* InRh₃Mg₂ (space group #123), (1 1 0) facet, 4.4 Å film: SCAN+rVV10 mean density of states in a window of roughly ±0.2 eV centred on E_F 1.225 states/eV per atom
* Cu₇Pd₂ (space group #162), (101̄0) facet, 7.8 Å film: DFT (r2SCAN) mean density of states in a window of roughly ±0.2 eV centred on E_F 0.351 states/eV per atom
* TaRh2 (space group Cmmm), (010) surface, 17.9 Å film: DFT (LDA) mean density of states in a window of roughly ±0.2 eV centred on E_F 0.561 states/eV per atom
* TiTa₂HfSe₈ (space group #8), freestanding sheet, 2 layers: rVV10 mean density of states in a window of roughly ±0.2 eV centred on E_F 0.492 states/eV per atom
* AlNi₂P (space group #14), (0 1 0) facet, 8.2 Å film: r2SCAN+rVV10 mean density of states in a window of roughly ±0.2 eV centred on E_F 0.490 states/eV per atom
* Ga₂ZrSc₂ (space group #127), (1 0 1) facet, 12.3 Å film: r2SCAN+SOC (remark: doubtful: the cells may differ in a second way, such as a distortion that only some of them made, so their differences needn't come from the stated change) mean density of states in a window of roughly ±0.2 eV centred on E_F 0.997 states/eV per atom
* Zn₃Ir₂Ti₃ (space group #189): DFT-PBEsol mean density of states in a window of roughly ±0.2 eV centred on E_F 0.585 states/eV per atom, shear modulus (VRH average) 61.55 GPa, Young's modulus E in the Hill approximation 162.9 GPa, elastic tensor component C11 222.7 GPa, elastic tensor component C12 126.6 GPa, elastic tensor component C13 106.6 GPa
* Au₃Sr (space group #166), (101̄0) facet, 12.1 Å film: HISS mean density of states in a window of roughly ±0.2 eV centred on E_F 0.244 states/eV per atom
* NiPtFe₄ (space group #47), (1 1 0) facet, 8.3 Å film: DFT (LDA) mean density of states in a window of roughly ±0.2 eV centred on E_F 1.128 states/eV per atom, spin polarisation of the electronic states near the Fermi level -69.52 %, maximum spin magnetic moment on a single atom 2.870 μB
* LaAuGaAl2 (space group Imm2), (100) surface, 4.3 Å film: DFT-PBEsol (remark: doubtful) mean density of states in a window of roughly ±0.2 eV centred on E_F 0.589 states/eV per atom
* Al₉Nb₂Ta (space group #12), (1 0 0) facet, 12.8 Å film: DFT (LDA) mean density of states in a window of roughly ±0.2 eV centred on E_F 0.636 states/eV per atom
* Al₄NiSc₂Ge₂ (space group #139): HSEsol mean density of states in a window of roughly ±0.2 eV centred on E_F 0.278 states/eV per atom
* AgLaMgCa (space group #99), (1 1 0) facet, 8.0 Å film: DFT (r2SCAN) mean density of states in a window of roughly ±0.2 eV centred on E_F 0.858 states/eV per atom
* Pd₄Te (space group #114): optB88-vdW mean density of states in a window of roughly ±0.2 eV centred on E_F 0.420 states/eV per atom
* Rh₅Sc₆Ge (space group #71), (0 0 1) facet, 6.8 Å film: HSE03 (remark: doubtful) mean density of states in a window of roughly ±0.2 eV centred on E_F 0.360 states/eV per atom
* CoNi3Cu2 (space group Pmn21), (100) surface, 7.4 Å film: hybrid DFT (HSE06) mean density of states in a window of roughly ±0.2 eV centred on E_F 0.276 states/eV per atom, spin polarisation of the electronic states near the Fermi level 4.09 %, maximum spin magnetic moment on a single atom 2.113 μB
* Zn₃Cu₂Au₃ (space group #189), (101̄0) facet, 18.1 Å film: r2SCAN+SOC mean density of states in a window of roughly ±0.2 eV centred on E_F 0.309 states/eV per atom
* Al₂Cr₃WC₂ (space group #156), (112̄0) facet, 4.3 Å film: DFT (r2SCAN) mean density of states in a window of roughly ±0.2 eV centred on E_F 0.429 states/eV per atom, spin polarisation of the electronic states near the Fermi level 45.94 %, maximum spin magnetic moment on a single atom 2.762 μB
* TcSr₂O₄, (001)-oriented slab, about 13 Å thick: DFT (LDA) mean density of states in a window of roughly ±0.2 eV centred on E_F 0.338 states/eV per atom
* ScLaSe₂ (space group #166), (112̄0) facet, 7.9 Å film: HSE12s mean density of states in a window of roughly ±0.2 eV centred on E_F 0.539 states/eV per atom
* AuAgSn2 (space group P21/m), (010) surface, 6.5 Å film: hybrid DFT (HSE06) (remark: doubtful) mean density of states in a window of roughly ±0.2 eV centred on E_F 0.325 states/eV per atom
* layered perovskite Sr2RuO4 (space group I4/mmm), (100) surface, 9.6 Å film: DFT-PBEsol mean density of states in a window of roughly ±0.2 eV centred on E_F 0.661 states/eV per atom
* CoCuS₂, (112̄0)-oriented slab, about 12 Å thick (on the ordered crystal's own axes), with Ni for the outermost Co: DFT (r2SCAN) mean density of states in a window of roughly ±0.2 eV centred on E_F 0.269 states/eV per atom
* Cr3Pd2, (110) film, about 8 Å thick: DFT (r2SCAN) mean density of states in a window of roughly ±0.2 eV centred on E_F 0.893 states/eV per atom